[DFT (PBEsol)] anatase TiO2:Al (2 Al replacing Ti, 1 O vacancy, 8-formula-unit cell), lowest arrangement found, (001) film at 0% biaxial strain, space group P-1, the ideal anatase cell's axes a ≤ b (remark: the same calculation in r2SCAN+rVV10 missed its lab check; the anatase cell is partly reconstructed; r2SCAN+rVV10 missed a lab check of how strain shifts anatase's soft mode): ω_soft (E ∥ a) = 355 cm-1, frequency of the b-polarised soft phonon = 66 cm-1, wavenumber of the soft transverse optical phonon polarised along c = 66 cm-1, soft-mode fraction of the ionic dielectric tensor component ε_ion,aa = 0.11, fractional soft-mode contribution to ε_ion along b = 0.19, relative weight of the soft mode in the phonon part of the permittivity (E ∥ c) = 0.14
[DFT (LDA)] perovskite-type BaTiO3, epitaxial (001) film, -1% in-plane biaxial strain, P4mm symmetry, axes apc ≤ bpc (remark: the same calculation in r2SCAN+rVV10 missed its lab check; functionals give different space groups; the cell is polar, so this may be a frozen ferroelectric's response; r2SCAN+rVV10 missed a lab check of how strain shifts anatase's soft mode): ω_soft (E ∥ a) = 58 cm-1, frequency of the b-polarised soft phonon = 54 cm-1, wavenumber of the soft transverse optical phonon polarised along c = 176 cm-1, soft-mode fraction of the ionic dielectric tensor component ε_ion,aa = 1, fractional soft-mode contribution to ε_ion along b = 1, relative weight of the soft mode in the phonon part of the permittivity (E ∥ c) = 0.28
[DFT (PBEsol)] TiO2 in the rutile structure with Al on 1 of the Ti sites and Li on 1 of the interstitial sites in 8 formula units, most stable of the configurations tested, unstressed P1 structure, axes as in ideal rutile with a ≤ b (remark: the same calculation in r2SCAN+rVV10 missed its lab check; the cell is polar, so this may be a frozen ferroelectric's response; undoped rutile TiO2 comes out much too soft): ω_soft (E ∥ a) = 183 cm-1, frequency of the b-polarised soft phonon = 101 cm-1, wavenumber of the soft transverse optical phonon polarised along c = 115 cm-1, soft-mode fraction of the ionic dielectric tensor component ε_ion,aa = 0.15, fractional soft-mode contribution to ε_ion along b = 0.25, relative weight of the soft mode in the phonon part of the permittivity (E ∥ c) = 0.11
[r2SCAN+rVV10] (La, Ta) co-doped rutile TiO2 with 1 La and 1 Ta on Ti sites in 8 formula units, most stable of the configurations tested, unstressed P1 structure, axes as in ideal rutile with a ≤ b (remark: this method missed its lab check; the rutile cell is partly reconstructed; the cell is polar, so this may be a frozen ferroelectric's response; undoped rutile TiO2 comes out much too soft): ω_soft (E ∥ a) = 48 cm-1, frequency of the b-polarised soft phonon = 214 cm-1, wavenumber of the soft transverse optical phonon polarised along c = 104 cm-1, soft-mode fraction of the ionic dielectric tensor component ε_ion,aa = 0.19, fractional soft-mode contribution to ε_ion along b = 0.11, relative weight of the soft mode in the phonon part of the permittivity (E ∥ c) = 0.32
[DFT (LDA)] rutile-based superlattice of TiO2 and SnO2 layered parallel to the (110) plane, cation planes per layer: 1 and 1 alternating, stress: 0, space group: Pm, axes: ideal rutile cell, a ≤ b (remark: the same calculation in r2SCAN+rVV10 missed its lab check; the cell is polar, so this may be a frozen ferroelectric's response; undoped rutile TiO2 comes out much too soft): ω_soft (E ∥ a) = 67 cm-1, frequency of the b-polarised soft phonon = 67 cm-1, wavenumber of the soft transverse optical phonon polarised along c = 67 cm-1, soft-mode fraction of the ionic dielectric tensor component ε_ion,aa = 0.14, fractional soft-mode contribution to ε_ion along b = 0.14, relative weight of the soft mode in the phonon part of the permittivity (E ∥ c) = 0.49
[r2SCAN+rVV10] perovskite-type BaSnO3, epitaxial (001) film, +2% in-plane biaxial strain, P4/mmm symmetry, axes apc ≤ bpc (remark: this method missed its lab check; r2SCAN+rVV10 missed a lab check of how strain shifts anatase's soft mode): ω_soft (E ∥ a) = 124 cm-1, frequency of the b-polarised soft phonon = 124 cm-1, wavenumber of the soft transverse optical phonon polarised along c = 126 cm-1, soft-mode fraction of the ionic dielectric tensor component ε_ion,aa = 0.39, fractional soft-mode contribution to ε_ion along b = 0.39, relative weight of the soft mode in the phonon part of the permittivity (E ∥ c) = 0.41
[r2SCAN+rVV10] SrTiO3 in the perovskite structure with 1 La and 1 N substituting for Sr and O, respectively, per 8 f.u., stress-free P1 cell, most stable ordering found, pseudocubic frame with a ≤ b ≤ c (remark: this method missed its lab check; functionals disagree on whether it's polar; the cell is polar, so this may be a frozen ferroelectric's response; omits the quantum motion that keeps real SrTiO3 non-polar): ω_soft (E ∥ a) = 52 cm-1, frequency of the b-polarised soft phonon = 84 cm-1, wavenumber of the soft transverse optical phonon polarised along c = 52 cm-1, soft-mode fraction of the ionic dielectric tensor component ε_ion,aa = 0.16, fractional soft-mode contribution to ε_ion along b = 0.10, relative weight of the soft mode in the phonon part of the permittivity (E ∥ c) = 0.21
[DFT (LDA)] Ca3Zr2O7 member of the Ruddlesden-Popper homologous series, (001) film at +2% biaxial strain, space group Cmc21, the ideal Ruddlesden-Popper cell's axes a ≤ b (remark: the same calculation in r2SCAN+rVV10 missed its lab check; r2SCAN+rVV10 missed a lab check of how strain shifts anatase's soft mode): ω_soft (E ∥ a) = 179 cm-1, frequency of the b-polarised soft phonon = 179 cm-1, wavenumber of the soft transverse optical phonon polarised along c = 84 cm-1, soft-mode fraction of the ionic dielectric tensor component ε_ion,aa = 0.19, fractional soft-mode contribution to ε_ion along b = 0.19, relative weight of the soft mode in the phonon part of the permittivity (E ∥ c) = 0.21
[DFT (PBEsol)] SrTiO3 in the perovskite structure with 1 Ga and 1 F substituting for Ti and O, respectively, per 8 f.u., cell relaxed to zero stress, most favorable configuration found, in space group Pm, pseudocubic coordinate system with a ≤ b ≤ c (remark: the same calculation in r2SCAN+rVV10 missed its lab check; the cell is polar, so this may be a frozen ferroelectric's response; its symmetry isn't settled; omits the quantum motion that keeps real SrTiO3 non-polar): ω_soft (E ∥ a) = 76 cm-1, frequency of the b-polarised soft phonon = 40 cm-1, wavenumber of the soft transverse optical phonon polarised along c = 120 cm-1, soft-mode fraction of the ionic dielectric tensor component ε_ion,aa = 0.87, fractional soft-mode contribution to ε_ion along b = 0.14, relative weight of the soft mode in the phonon part of the permittivity (E ∥ c) = 0.20
[DFT (LDA)] rutile-based superlattice of TiO2 and GeO2 layered parallel to the (110) plane, 1 and 3 cation planes in turn, stress-free, space group Pmm2, the ideal rutile cell's axes a ≤ b (remark: the same calculation in r2SCAN+rVV10 missed its lab check; functionals disagree on whether it's polar; the cell is polar, so this may be a frozen ferroelectric's response; undoped rutile TiO2 comes out much too soft): ω_soft (E ∥ a) = 273 cm-1, frequency of the b-polarised soft phonon = 273 cm-1, wavenumber of the soft transverse optical phonon polarised along c = 48 cm-1, soft-mode fraction of the ionic dielectric tensor component ε_ion,aa = 0.25, fractional soft-mode contribution to ε_ion along b = 0.25, relative weight of the soft mode in the phonon part of the permittivity (E ∥ c) = 0.86
[r2SCAN+rVV10] gallium- and antimony-doped TiO2 anatase (4 Ga and 4 Sb in place of titanium in 8 formula units), lowest-energy config. found, stress = 0, SG P2/c, ideal anatase axes, a ≤ b (remark: this method missed its lab check): ω_soft (E ∥ a) = 237 cm-1, frequency of the b-polarised soft phonon = 237 cm-1, wavenumber of the soft transverse optical phonon polarised along c = 447 cm-1, soft-mode fraction of the ionic dielectric tensor component ε_ion,aa = 0.23, fractional soft-mode contribution to ε_ion along b = 0.23, relative weight of the soft mode in the phonon part of the permittivity (E ∥ c) = 0.74
[r2SCAN+rVV10] rutile TiO2 with 1 Be for Ti and 1 O vacancy in 16 formula units, lowest arrangement found, stress-free, space group P1, the ideal rutile cell's axes a ≤ b (remark: this method missed its lab check; the rutile cell is partly reconstructed; the rutile cell can't hold a distortion that may lower it; the cell is polar, so this may be a frozen ferroelectric's response; undoped rutile TiO2 comes out much too soft): ω_soft (E ∥ a) = 77 cm-1, frequency of the b-polarised soft phonon = 77 cm-1, wavenumber of the soft transverse optical phonon polarised along c = 69 cm-1, soft-mode fraction of the ionic dielectric tensor component ε_ion,aa = 0.16, fractional soft-mode contribution to ε_ion along b = 0.16, relative weight of the soft mode in the phonon part of the permittivity (E ∥ c) = 0.48